With DFT-r2SCAN, we obtain for FeCo3Si2 (space group C2/m, #12) (C2/m-ordered, unlike-pair fraction 47%) (remark: doubtful) a density of states within about 0.4 eV of the Fermi energy of 0.344 states/eV per atom, a spin polarization around the Fermi energy of -26.42 % and a largest atomic spin magnetic moment of 3.153 μ_B.
Calculations on Be3CdHg3S7 (space group R3m) (+1% uniaxial strain along [0001]) with DFT-PBEsol yield a V/N of 20.2 Å3/atom.
Calculations on MoFeIr2 (space group P4/mmm, #123) (+1.2% uniaxial strain parallel to [001]) with DFT-r2SCAN yield an average transverse strain of -0.331 %.
Calculations on LaCuSb (space group P63/mmc) with DFT-PBEsol yield a bulk modulus B0 of 77 GPa.
Calculations on LaOsAl4 (space group Pmma, #51) ((010)-plane biaxial strain: +2.4%) with DFT-PBEsol yield a density of states within about 0.4 eV of the Fermi energy of 0.418 states/eV per atom and a mean in-plane stress (negative in compression) of 3.292 GPa.
With DFT-PBEsol, we obtain for ordered Si1.5Ge0.5C (space group Cmc21, #36) a directional harmonic mean hole mass ⟨1/mh*⟩⁻¹ of 0.576 m_e.
With vdW-DF3-opt1, we obtain for CO2 (space group Pbcn) (at 2 GPa) a theoretical VBM–CBM gap of 6.59 eV.
Calculations on MnRu4CuGa2 (space group P4/mmm, #123) with PET-OMat-S (machine-learned potential) yield a ΔEf of -0.08 eV atom⁻¹.